Simulation summary

We ran HSE06-D3(BJ)//r²SCAN+rVV10 on the reaction Al(CH3)2* + F* + CH4(g) → Al(CH3)3* + HF(g) at the added Al atom (originally bonded to 5 F) on α-AlF3(01-12) decorated with a single added AlF3 unit (1.92 nm^2 surface supercell) (remark: not checked against measurements; a state may be metastable) and found that its reaction energy of the ligand's uptake is 2.85 eV. We ran B2GP-PLYP-D3(BJ)//ωB97X-D3(BJ) on the gas-phase dissociation MoCp2H → MoCp2 + H (remark: not checked against measurements) and found that its bond dissociation energy at 0 K is 2.72 eV. We ran DFT-r2SCAN on cleavage along the (101) plane of titanium disilicide in Fddd, no. 70 (C54 phase, b < a < c, cleaved at the 1.03 Å interlayer spacing, both surfaces Si-terminated) and found that its traction (at a rigid opening of 1.4 Å) is 16.9 GPa, its traction (at a rigid opening of 1.9 Å) is 5.37 GPa, its traction (at a rigid opening of 2.6 Å) is 1.56 GPa and its traction (at a rigid opening of 3.6 Å) is 0.49 GPa. We ran ωB97X-D3(BJ) on gaseous MoOCl(OMe)⁺ (doublet, cation of: chloro(methoxo)oxomolybdenum) and found that its zero-point energy is 1.273 eV, its lowest harmonic wavenumber is 58 cm-1 and its highest harmonic wavenumber is 3204 cm-1. We ran DFT-r2SCAN on an O atom (bonded to 2 Ga and 2 Zn; 2.66 Å from the defect) at an O vacancy holding one H (charge -1; as H on metal; the missing O was bonded to 1 In and 3 Zn; nearest metals In at 1.6 Å, In at 1.8 Å, Zn at 2.0 Å, Zn at 3.6 Å and In at 3.9 Å) in amorphous InGaZnO4 (cooled at 270 K/ps) (remark: not checked against measurements; a learned potential made the glass; metals trap two of the electrons, and in HSE06 such forms are almost never as stable as charge +1; includes a lasting rearrangement of the glass; without the cell's charged background, about 0.2 eV higher per unit of positive charge; with the core hole its sign may differ) and found that its initial-state O 1s binding-energy shift (relative to its element's mean in the defect-free film) is 0.05 eV and its initial-state O 1s binding-energy shift (relative to the same atom without the defect) is 0.19 eV. When Se on O's site in anatase TiO2 in I41/amd is calculated with DD-RSH-CAM (remark: a further charge may be stable), the highest stable charge is 6 e and the lowest stable charge is 0.00 e. We ran CCSD(T)//PBE0-D3(BJ) on the gas-phase reaction MoO2I → MoO2 + I (remark: not checked against measurements; a large T1 diagnostic) and found that its reaction enthalpy at 298 K is 314.2 kJ/mol. When polar orthorhombic HfO2 (space group 29) with cation-site Be at 6.25% and compensating O vacancies on 3.12% of the O sublattice (stress-free, one Hf30Be2O62 SQS, monodomain, 1 = long axis, 3 = polarization direction with fluorite as the nonpolar reference) is calculated with DFT-r2SCAN (remark: not checked against measurements), the piezoelectric constant e33 is -1.10 C/m², the piezoelectric constant e31 is -1.64 C/m², the piezoelectric constant e32 is -1.25 C/m², the piezoelectric constant e15 is -0.08 C/m² and the piezoelectric constant e24 is 0.69 C/m². When the gas-phase dissociation W(O)Me2 → W(O)Me + CH3 is calculated with CCSD(T)//ωB97X-D3(BJ) (remark: not checked against measurements; a ground state's spin is unsure), the bond dissociation energy at 0 K is 3.21 eV. When a pair made of a Si vacancy defect and P on the Si site in zinc-blende Si0.5Ge0.5 (an ordered alloy, charge 0, spin 1/2, about C1 symmetry, nucleus: Ge with 1 P at 2.44 Å and 2 Si at 2.48 to 2.49 Å, 3.48 Å from the atom with the most spin) is calculated with DFT-HSE06 (remark: the ground state is unsure), the net spin on the atom (in its Voronoi cell) is 0.035 electrons, the net s spin on the atom (in its PAW sphere) is 0.014 electrons, the net p spin on the atom (in its PAW sphere) is 0.008 electrons and the net d spin on the atom (in its PAW sphere) is 0.002 electrons. When the dissociation of adsorbed MoO(OH) into adsorbed MoO and OH on the Si-terminated (112) surface of tetragonal MoSi2 is calculated with RPBE//rev-vdW-DF2 (remark: this method puts whole depositions too far uphill), the reaction energy (each species adsorbed separately) is -0.37 eV. When a Si atom (bonded to 2 N and 2 C) of intact adsorbed SiMe2(NMe2)2 on pristine W(110) (surface coverage 0.88 nm⁻²) is calculated with PBEsol ΔSCF on r²SCAN+rVV10 geometries (remark: not checked against measurements; at best metastable, as a reacted form is lower; the hole is probably overscreened in this small cell), the core-level Si 2p3/2 binding-energy shift (relative to Si bonded to 2 N and 2 C in gaseous SiMe2(NMe2)2, after adding the adsorbate-free surface's work function) is 0.95 eV. We ran DFT-r2SCAN on near-interface C_Si in SiO2/4H-SiC (polar faces) (5.8 Å into the 4H-SiC from interface 1, the Si face, (0001), of 4H-SiC against SiO2, at a site bonded to 4 C, Fermi level at the VBM of 4H-SiC, against graphite and Si) (remark: one site in one model; not checked against measurements) and found that its formation energy (charge +1) is 3.92 eV and its formation energy (charge 0) is 3.55 eV. We ran LDA on r²SCAN+rVV10 geometries on a free-standing (001) film of 6 cation layers cut from polar orthorhombic (Pca21) HfO2 (polar axis c, 1×2 cell, with 3 × (F⁻ added on the positive face and O replaced by F on the negative face) per 52 Å² cell) (remark: not checked against measurements; includes the effect of the field from its faces' net charge; it may have no barrier to the lower form; only metastable) and found that its excess energy per surface area (mean of both faces, relative to the crystal and free HF and H2O at 0 K) is 0.677 J/m² and its energy relative to the bulk monoclinic (P21/c) phase and free HF and H2O at 0 K is 233.0 meV per cation. We ran r²SCAN+rVV10 on the reaction Si2H6(g) + H* → SiH3* + SiH4(g) (exchange with a surface group; the molecule's Si atom gives one of its own H atoms to the leaving group, and takes the surface's) at a surface Si atom on H-terminated Si(001)-(2×1) with one subsurface C atom directly below the reaction site (periodic surface cell, 2.36 nm²) and found that its Si-Si distance at the transition state (a bond that the reaction forms) is 3.09 Å, its Si-H distance at the transition state (a bond that the reaction forms, shorter of two) is 1.55 Å, its Si-H distance at the transition state (a bond that the reaction forms, longer of two) is 2.14 Å, its Si-Si distance at the transition state (a bond that the reaction breaks) is 2.61 Å, its Si-H distance at the transition state (a bond that the reaction breaks, shorter of two) is 1.52 Å and its Si-H distance at the transition state (a bond that the reaction breaks, longer of two) is 1.87 Å. We ran r²SCAN-D4//ωB97X-D3(BJ) on an intermediate in the insertion reaction SiHCl3 + SiH2 → SiH3SiCl3 in the gas phase (S = 0, new bonds formed and old bonds not yet broken) (remark: not checked against measurements) and found that its enthalpy at 298 K relative to the separated reactants is -101.6 kJ/mol. When Cl substituting for Al at the Σ7 (321)[-111] symmetric tilt grain boundary in CsCl-type NiAl (one solute per 0.92 nm² of boundary area) is calculated with DFT-PBEsol (remark: not checked against measurements), the Rice-Wang change in the work of separation per solute atom (negative if embrittling) (solute left where the cleavage finds it) is -2.50 eV. When an O atom (bonded to 4 Zn; 2.07 Å from the defect) at an O vacancy holding two H (charge +2; as one H on metal and a hydroxyl; the missing O was bonded to 4 Zn; nearest metals Zn at 2.1 Å, Zn at 2.2 Å, Zn at 2.3 Å, Zn at 2.8 Å and Zn at 3.7 Å) in gallium zinc oxide (amorphous, 1 Ga per 5 Zn) is calculated with HSE06 on r²SCAN geometries (remark: such values missed their lab check; a learned potential made the glass), the quadrupole coupling C_Q of ¹⁷O is -3.53 MHz. When a W substitutional in hexagonal close-packed ruthenium is calculated with DFT-PBEsol (remark: this method missed its lab check), the relaxation volume is 2.3 Å³, the slope of the formation energy with tensile biaxial strain in the (001) plane is -62 meV/% and the slope of the formation energy with tensile strain under uniaxial stress along [100] is -23 meV/%. We ran rev-vdW-DF2//r²SCAN+rVV10 on the reaction MoO2Br2 → MoO2Br* + Br* on a-WO3 surface (4.1 OH nm⁻²) representing the native oxide of tungsten (simulation cell cross-section 1.46 nm²) (remark: r2SCAN+rVV10 missed its lab check on barriers; a lower path may exist; a structure isn't fully relaxed; one patch of a glass that a learned potential made; the saddle may be that of another motion) and found that its activation barrier (from the adsorbed state) is 0.37 eV and its transition-state energy (relative to the separated reactants) is -0.22 eV. When the reaction Si-Si + HF → Si-F + H-Si of one molecule with one Si-Si bond in a-Si:H with C_H = 10 at.% (simulation cell: H12Si108) (one Si–Si bond (2.45 Å) chosen for a low-lying TS, with 4 Si around the attacked atom and 4 Si around the leaving atom, whose other bonds lie at 102°, 114° and 118° to it) is calculated with PBE0-D3(BJ) on r²SCAN+rVV10 geometries (remark: barely checked against measurements; a learned potential made the glass; other bonds change too; some cells of the glass have a lower form; probably about 0.2 eV too low, to judge by coupled cluster on molecules; the highest of 4 saddles; a higher saddle may lie on the way), the transition-state energy (relative to the free gas and the empty glass) is 0.76 eV. We ran transition-state theory on ωB97M(2)//PBE0-D3(BJ) on the gas-phase reaction Zn(NEt2)2 + H2O → Zn(NEt2)(OH) + HNEt2 (remark: not checked against measurements; the saddle lies below the separated products; the reactants first form a complex; the barrier from the reactants' complex may be much higher) and found that its log10 of the rate per molecule in s⁻¹ under 100 Pa of the co-reactant (200 °C) is 4.3, its log10 of the rate per molecule in s⁻¹ under 100 Pa of the co-reactant (300 °C) is 4.0 and its log10 of the rate per molecule in s⁻¹ under 100 Pa of the co-reactant (400 °C) is 3.9. When a Ta vacancy in a stack of monoclinic HfO2(001) between TaC(001) electrodes (in the electrode's outer plane at interface 1, at a site bonded to 5 C + 1 O, 7.5×10¹³ per cm²) is calculated with DFT-HSE06 (remark: one site in one model; a hybrid's energy for a metal is a doubtful reference; not checked against measurements), the formation energy at the electrode's Fermi level (against bcc Ta) is 4.22 eV. When the gas-phase dissociation AlHMe2 → AlMe2 + H is calculated with r²SCAN-D4//ωB97X-D3(BJ) (remark: not checked against measurements), the bond dissociation energy at 0 K is 3.45 eV.